Calculated properties

Within HISS, a nearest-neighbor Ca_Ga–V_Ga pair in monoclinic Ga2O3 (first Ga site 4-coordinate by O, mean 1.84 Å, second Ga site 4-coordinate by O, mean 1.84 Å, spin-only moments 4 μB (charge +2) and 3 μB (charge +1), charge +1 in a higher-lying local minimum) (remark: it has rearranged away from the named sites; one charge is never the lowest (negative U); the same atoms are lower as another defect; the spin is unsure; such values missed their lab check) is found to have an emission bandwidth at 0 K for electron capture by a center of charge +2 of 0.60 eV.

Within r2SCAN on r2SCAN+rVV10 geometries, intact adsorbed ZrCl4 on F/AlN(0001) at θ = 0.75 F per surface Al (surface coverage 1.00 nm⁻²) (remark: the slab has an unscreened polarization field; a bond of the surface opens) is found to have a vacuum-level shift upon adsorption (vs. the adsorbate-free surface) of 0.56 eV.

gaseous TaCl2(OH)⁻ (doublet, rearranged, anion of: dichloro(hydroxo)tantalum) was studied in ωB97X-D3(BJ), where its minimum Ta-Cl distance equals 2.370 Å and its r(Ta-O) equals 1.907 Å.

Within HSE06 + transition-state theory with a kT/h prefactor, a regular Si-O bond near the interface of HfSiO4 on Si(001) (0.1 Å into the Si from interface 1, the upper (001) face of Si against HfSiO4, total charge 0, reaction: Si-O + HF → Si-F + H-O) (remark: one path at one site in one model; an end point may not be fully relaxed; more than one step, with one saddle converged; not checked against measurements) is found to have a log10 of the zero-point-energy-corrected forward reaction frequency in Hz (s⁻¹) at 125 °C of -8.5 and a log10 of the zero-point-energy-corrected forward reaction frequency in Hz (s⁻¹) at 400 °C of 0.5.

Within rev-vdW-DF2, an ordered monolayer of the thiol C7H8S (R-SH → RS* + H*, R = benzyl, H* on a surface anion) on clean alpha-Al2O3 (0001) (molecules packed at 2.56 per nm², 1 to a cell) is found to have an average number of molecule–surface bonds of 2 per molecule, a S–Al adsorption bond length (S of the molecule, Al of the surface) of 2.26 Å and a C–Al adsorption bond length (C of the molecule, Al of the surface) of 2.29 Å.

the loss of one O atom from adsorbed CFO to the Pt(111) surface, leaving CF* and O* was studied in r2SCAN+rVV10//rev-vdW-DF2 (remark: not checked against measurements), where its reaction energy at infinite separation of the adsorbed species equals 0.21 eV.

Within DFT-HSE06, vanadium substituting for niobium in zeta-Nb2O5 is found to have a nearest-neighbour V–O distance, charge state +2 of 1.60 Å, a displacement of V from the lattice site in charge state +2 of 0.21 Å, a nearest-neighbour V–O distance, charge state 0 of 1.61 Å, a displacement of V from the lattice site in charge state 0 of 0.03 Å, a nearest-neighbour V–O distance, charge state -1 of 1.63 Å and a displacement of V from the lattice site in charge state -1 of 0.10 Å.

Within HSE06 on r2SCAN geometries (VASP), interstitial He at the coherent twin boundary on (111) in InP (F-43m) (a rotation twin, charge 0) (remark: not checked against measurements) is found to have a segregation energy at the lowest-energy site in the fault (negative = bound) of -0.190 eV.

Within HSE06 on r2SCAN geometries, an O atom (bonded to 2 In and 2 Ga; to 1 In and 2 Ga without the defect; 2.49 Å from the defect) at an O vacancy (charge 0; the missing O was bonded to 3 Ga; nearest metals Ga at 1.4 Å, Ga at 1.6 Å, Ga at 2.3 Å, In at 3.2 Å and In at 3.7 Å) in amorphous In-Ga-O with In:Ga = 1:2 (remark: such values missed their lab check; a learned potential made the glass; includes a lasting rearrangement of the glass) is found to have a NQCC C_Q for ¹⁷O of 3.01 MHz.

Within LAK on r2SCAN geometries, an O atom (bonded to 4 In; 3.34 Å from the defect) at an O vacancy (charge 0; the missing O was bonded to 2 In and 1 Ga; nearest metals Ga at 1.5 Å, In at 1.6 Å, In at 2.3 Å, In at 3.2 Å and In at 3.5 Å) in In-Ga-Zn oxide (amorphous, 10:1:1 metal atomic ratio) (remark: such values missed their lab check; a learned potential made the glass) is found to have a NQCC C_Q for ¹⁷O of 0.80 MHz.

Within PW6B95-D3(BJ)//ωB97X-D3(BJ), the pre-reaction adduct of MoO2F2 and HN(CH3)2 on the gas-phase protolysis path yielding MoO2(N(CH3)2)F + HF (2S+1 = 1) (remark: not checked against measurements) is found to have a ΔH(298 K) relative to separated reactants of -106.3 kJ/mol.

Within harmonic transition-state theory on r2SCAN+rVV10//rev-vdW-DF2, the reaction RuCl2(CO)3* → RuCl2(CO)2* + CO* on Ru/Si-terminated CsCl-type RuSi(110) precovered with 14.4 Si per nm² (0.97 nm² cell) (remark: the same calculation in rev-vdW-DF2 missed its lab check on clean surfaces' barriers; the surface itself rearranges; the barrier may be too high, as the path starts above the reactants' lowest state; only an estimate, as no saddle converged; may be too fast, as any rise to the separated fragments isn't counted) is found to have a log10(k_f/s⁻¹) at 200 °C of 3.9, a log10(k_f/s⁻¹) at 300 °C of 5.3 and a log10(k_f/s⁻¹) at 400 °C of 6.3.

The Ca_V defect in vanadium nitride (VN) (P-6m2) (chemical potentials bounded by the elemental phases or spontaneous vacancy formation, competing compounds not considered) was studied in RPBE on r2SCAN geometries (remark: not checked against measurements; a structure wasn't relaxed in its final electronic state), where its Ca impurity formation energy in the V-rich limit, referenced to bulk Ca equals 4.70 eV and its Ca impurity formation energy in the N-rich limit, referenced to bulk Ca equals 2.76 eV.

Within r2SCAN+rVV10//rev-vdW-DF2, Ir(hfac)(CO)2 adsorbed on Ir(211) precovered with 5.5 CH3 per nm² (1.82 nm² cell, hfac: hexafluoroacetylacetonate) (remark: the same calculation in rev-vdW-DF2 missed its lab check on clean surfaces; an adsorbed state may be short-lived) is found to have a coverage-induced change in adsorption energy from the clean surface (positive if weaker) of 1.62 eV.

Within r2SCAN with half a core hole, an O atom (neighbours Zn at 1.97 Å (which has 4 O), Zn at 1.99 Å (4 O), In at 2.14 Å (6 O), In at 2.21 Å (5 O)) in In-Ga-Zn oxide (amorphous, 3:1:2 metal atomic ratio) (quenched, defect-free, sample ID 5, 1 eV broadening applied, energy calibrant: measured ZnO peak) (remark: not checked against measurements; a learned potential made the glass) is found to have an oxygen K-edge photoabsorption cross section at peak 1 of 2 of 1.16 Mb and an O K-edge XANES peak height (absolute cross section, 2nd of 2 peaks) of 1.01 Mb.

N trapped at a vacancy of Al in Ta2AlC (P63/mmc) (N next to 3 Al and 2 Ta, including the vacancy's formation, N taken from N2 gas, removed Al referred to the pure element) was studied in PBEsol on rescaled r2SCAN geometries (remark: not checked against measurements; a site further from the vacancy may bind it more), where its solution energy without ZPE correction equals 1.54 eV and its E_sol incl. r2SCAN ZPE equals 1.57 eV.